Computed values

the gas-phase abstraction Si(CH3)3(N(CH3)2) + H → Si(CH2)(CH3)2(N(CH3)2) + H2 by transition-state theory with Eckart tunneling on PBE0-D3(BJ)//ωB97X-D3(BJ) -> log10 k at 100 °C (high-pressure limit, k in cm³ molecule⁻¹ s⁻¹) -14.0, log10 k at 200 °C (high-pressure limit, k in cm³ molecule⁻¹ s⁻¹) -13.4, log10 k at 300 °C (high-pressure limit, k in cm³ molecule⁻¹ s⁻¹) -12.9, log10 k at 400 °C (high-pressure limit, k in cm³ molecule⁻¹ s⁻¹) -12.6
am-InGaZnO4, Ga atom (bonded to 4 O; to 5 O without the defect; 2.41 Å from the defect) at an O vacancy (charge 0; the missing O was bonded to 2 Ga and 2 Zn; nearest metals Ga at 1.4 Å, Zn at 1.6 Å, Zn at 2.3 Å, Ga at 2.4 Å and Zn at 3.5 Å) by r2SCAN meta-GGA (remark: not checked against measurements; a learned potential made the glass; with the core hole its sign may differ) -> initial-state chemical shift of the Ga 1s binding energy from its mean in the defect-free film 0.26 eV, initial-state contribution to the Ga 1s binding energy shift, referenced to the same atom with no defect present 0.12 eV
Pt(MeCp)Me3 adsorbed on β-Si3N4(0001) with 6.0 F and 6.0 NH per nm², coverage 0.67 per nm², intact by r2SCAN+rVV10 (remark: not checked against measurements) -> adsorption energy (negative if bound) -0.60 eV
gaseous NiFCl⁺, quartet, cation of: chlorofluoronickel by B2GP-PLYP-D3(BJ)//ωB97X-D3(BJ) (remark: the doublet is spin-contaminated, so the true gap may differ much; a ground state's spin is unsure) -> relative electronic energy of the doublet state (quartet = 0) 0.05 eV